Computed values

rSCAN predicts that orthorhombic Mo3ReTe8 (space group #25) has a density of states N(E) averaged over approximately EF ± 0.4 eV of 0.221 states/eV per atom.
r2SCAN predicts that monoclinic ordered Pd2Ge0.25Si0.75 (space group #6) has a density of states N(E) averaged over approximately EF ± 0.4 eV of 0.192 states/eV per atom.
LDA gives monoclinic GeNi3Si2 (space group #6) (-1% uniaxial strain along [001]) a density of states N(E) averaged over approximately EF ± 0.4 eV of 0.302 states/eV per atom.
PBEsol gives hexagonal Mn5Si3 (space group #193) (+1.5% biaxial strain in the (0001) plane) a density of states N(E) averaged over approximately EF ± 0.4 eV of 1.184 states/eV per atom, a strain energy Es of 7.353 meV atom⁻¹ and a mean in-plane stress (negative in compression) of 7.598 GPa.
LDA (VWN) predicts that tetragonal Co3Ru2Si10 (space group #139) has a density of states N(E) averaged over approximately EF ± 0.4 eV of 0.423 states/eV per atom.
PBE+D3(BJ) gives orthorhombic Mo2ReS8W (space group #25) a density of states N(E) averaged over approximately EF ± 0.4 eV of 0.237 states/eV per atom.
rev-vdW-DF2 gives CrTaTe4 (space group P2/m) (spins alternating (010) planes) a density of states N(E) averaged over approximately EF ± 0.4 eV of 0.425 states/eV per atom, a largest atomic spin magnetic moment of 2.613 μB and an E − E(FM start) of -32.60 meV per Cr atom.
BLYP predicts that monoclinic NbO8Ti3 (space group #12) (+2.4% biaxial strain in the (100) plane, other dimensions held) (remark: doubtful: the average over energy may be far from the value at the Fermi level itself, and can even change the other way) has a density of states N(E) averaged over approximately EF ± 0.4 eV of 0.381 states/eV per atom.
GFN1-xTB (tight binding) predicts that trigonal AlAs2B3N6 (space group #156) (at 2 GPa) has a density of states N(E) averaged over approximately EF ± 0.4 eV of 0.223 states/eV per atom.
PBEsol predicts that WTaS2Se2 (space group P3m1) has a density of states N(E) averaged over approximately EF ± 0.4 eV of 0.345 states/eV per atom.
PBEsol gives orthorhombic Ba2O9Pb3Sr (space group #65) (remark: doubtful) a density of states N(E) averaged over approximately EF ± 0.4 eV of 0.100 states/eV per atom.
RPBE predicts that orthorhombic Li3FeN2 (lithium iron nitride) (space group #72) (+1.8% shear strain between [001] and [100]) has a density of states N(E) averaged over approximately EF ± 0.4 eV of 0.351 states/eV per atom, a spin polarisation of the electronic states near the Fermi level of -40.04 % and a largest atomic spin magnetic moment of 0.830 μB.
PBEsol gives hexagonal AlAsCa2Cd2 (space group #174) (+1% biaxial strain in the (0001) plane) a density of states N(E) averaged over approximately EF ± 0.4 eV of 0.298 states/eV per atom, a strain energy Es of 1.008 meV atom⁻¹ and a mean in-plane stress (negative in compression) of 0.730 GPa.
AM05 gives Ru2PtAg (space group P3m1) a density of states N(E) averaged over approximately EF ± 0.4 eV of 0.708 states/eV per atom.
PBE+D3 predicts that rhombohedral B12C2Ga (space group #166) (+2.4% uniaxial strain along [0001], other dimensions held) (remark: doubtful: the average over energy may be far from the value at the Fermi level itself, and can even change the other way) has a density of states N(E) averaged over approximately EF ± 0.4 eV of 0.128 states/eV per atom.
LDA (VWN) predicts that monoclinic CN2Ti2V (space group #12) (C2/m order) has a density of states N(E) averaged over approximately EF ± 0.4 eV of 0.435 states/eV per atom.